{"formula": "SiHMe3 adsorbed on bare α-quartz SiO2(0001), closed by siloxane bridges", "case": "molecular adsorption, coverage 0.70 nm⁻²", "xc": "r2SCAN+rVV10", "remark": "not checked against measurements", "adsorption energy (negative if bound) [eV]": -0.29}
{"formula": "CoCp2 adsorbed on Si(111), with one H on each top Si atom", "case": "coverage 0.87 per nm², intact", "xc": "HSE06-D3//r2SCAN+rVV10", "remark": "not checked against measurements; the gap nearly closes, so it's sensitive to the cell and method", "adsorption energy (negative if bound) [eV]": -0.47}